First-principles data

body-centered cubic gold by DFT-LDA → electronic DOS in a window of about ±0.4 eV centered on the Fermi energy 0.287 states/eV per atom
AlGaS3 [No. 36], neutral sulfur vacancy (VS) (next to 3 Al and 1 Ga), 30-atom cell by rVV10 → calculated max. energy gap near EF 2.166 eV, calculated electronic gap between occupied and empty levels 2.166 eV
silver nickel oxide (0 0 1) surface [No. 15], 9.9 Å film by HSE06 hybrid DFT (remark: doubtful: it includes the strain energy of another functional's geometry) → E_surf 0.41 J/m²
Ga2Ca3O6 [No. 139] by HSE06 hybrid DFT → calculated electronic band gap 3.29 eV
Ru7Ba2O18 [No. 2], phosphorus replacing oxygen (PO) (site 8 of 9), 1 in 18 by r2SCAN+D3(BJ)-ATM (remark: doubtful) → electronic DOS in a window of about ±0.4 eV centered on the Fermi energy 0.360 states/eV per atom, electron spin polarization in an energy window around EF -10.09 %, cell spin magnetic moment 1.092 Bohr magnetons, largest local magnetic moment (spin contribution) 1.224 Bohr magnetons
ordered Ge2.5Si2.5C [No. 1] by vdW-DF2 → electronic DOS in a window of about ±0.4 eV centered on the Fermi energy 0.120 states/eV per atom
Nb2Mo3Se10 [Cm], sheet, 2 layers by r2SCAN+D3(BJ) → energy of cleavage 0.50 J/m²
Ga2Mo3VC2 [No. 156], neutral molybdenum-on-vanadium antisite (Mo_V), 32-atom cell by HSEsol → electronic DOS in a window of about ±0.4 eV centered on the Fermi energy 0.445 states/eV per atom
ZnNiPt2 [No. 139] by AM05 → electronic DOS in a window of about ±0.2 eV centered on the Fermi energy 1.091 states/eV per atom, ⟨vF⟩ 2.481 10⁵ m/s, electron spin polarization in an energy window around EF -58.65 %, largest local magnetic moment (spin contribution) 0.660 Bohr magnetons
CrGeO4 (1 1 0) surface [No. 109], 4.4 Å film by r2SCAN+rVV10 (remark: doubtful: it includes the strain energy of another functional's geometry) → E_surf 1.51 J/m²
RhLaP [No. 109] by MS-PBEl (remark: doubtful: it includes the strain energy of another functional's geometry) → heat of formation -1.25 eV/atom
Ca4Cu8SiGeAs6 [I-42m] by HSE06 hybrid DFT → electronic DOS in a window of about ±0.4 eV centered on the Fermi energy 0.212 states/eV per atom, Ca2Cu4GeAs3–Ca2Cu4SiAs3 mixing energy (P-4m2 endmembers as reference) -0.796 meV per atom
Pd2LaMg2 (1 0 0) surface [No. 139], 10.3 Å film by optB88-vdW (remark: doubtful: it includes the strain energy of another functional's geometry) → E_surf 1.08 J/m²
Ca5Pb3 [P63/mcm], Ga substituting for Pb, 1 in 12 by r2SCAN+SOC (remark: doubtful: it includes the strain energy of another functional's geometry) → ΔE_sub 0.94 eV
calcium metagermanate [No. 148] by HSE06 hybrid DFT → calculated electronic band gap 5.73 eV
Au12Pd3V [No. 123] by GGA-PBEsol → electronic DOS in a window of about ±0.4 eV centered on the Fermi energy 0.534 states/eV per atom, electron spin polarization in an energy window around EF 27.51 %, largest local magnetic moment (spin contribution) 2.307 Bohr magnetons
ordered Lu2Sn0.5Ge1.5O7 [No. 166] by HSE06 hybrid DFT → absorption edge at α = 10 μm⁻¹ 6.379 eV, reflectivity at 589 nm 10.54 %, real part of the complex refractive index at 589 nm 1.961, k at 589 nm 0.000, real part of the complex refractive index at 193 nm 2.412, k at 193 nm 0.162
Al5CuTi6 [No. 65], niobium replacing titanium (NbTi) (next to 6 Al, 2 Cu and 4 Ti), 1 in 18 by HSE06 hybrid DFT (remark: doubtful: it includes the strain energy of another functional's geometry) → ΔE_sub -0.06 eV
YHg3 [P63/mmc], Au substituting for Hg, 1 in 18 by HSE06 hybrid DFT → electronic DOS in a window of about ±0.4 eV centered on the Fermi energy 0.431 states/eV per atom
In4ZnBa (1 1 0) surface [No. 63], 13.5 Å film by r2SCAN meta-GGA → E_surf 0.54 J/m²
Al6Ag5 [No. 12] by PET-OMat-S (machine-learned potential) → heat of formation -0.04 eV/atom
SnAg2Ba5 [No. 69] by HSE06 hybrid DFT → electronic DOS in a window of about ±0.4 eV centered on the Fermi energy 0.735 states/eV per atom
ZnCdMgSe3 [No. 186] by GAM → calculated min. direct gap 1.269 eV
V3Mo4 [I4/mmm], (100) surface, 6.1 Å film by BEEF-vdW → electronic DOS in a window of about ±0.2 eV centered on the Fermi energy 1.250 states/eV per atom
Sr2P (0 0 1) surface [No. 227], 6.2 Å film by HSE06 hybrid DFT (remark: doubtful: it includes the strain energy of another functional's geometry) → E_surf 0.42 J/m²
FeNa2GeS4 [No. 82] by mBEEF → calculated max. energy gap near EF 0.867 eV, calculated electronic gap between occupied and empty levels 0.867 eV
InMg6Ba2 (1 0 0) surface [No. 12], 15.9 Å film by r2SCAN+D3(BJ) → WF 2.63 eV
AgCaSr (1 1 0) surface [No. 107], 10.7 Å film by N12-SX (remark: doubtful: it includes the strain energy of another functional's geometry) → E_surf 0.54 J/m²
Ca5As4P4 [C2/m], Sn substituting for As, 1 in 8 by GGA-PBEsol (remark: doubtful) → cell spin magnetic moment 0.333 Bohr magnetons, largest local magnetic moment (spin contribution) 0.057 Bohr magnetons
InAu5Ca4 (1 1 0) surface [No. 123], 5.0 Å film by HISS (remark: doubtful) → electronic DOS in a window of about ±0.2 eV centered on the Fermi energy 0.423 states/eV per atom
Ga4SnSb2Te [I-42m], As substituting for Te, 1 in 4 by PET-MAD-S 1.6 (machine-learned potential) → ΔE_sub 0.09 eV
Y3PSe2, slab cut parallel to the (10-10) plane, about 14 Å thick ({211} on the underlying cubic axes), with In for the outermost Y by HSE06 hybrid DFT → WF 4.08 eV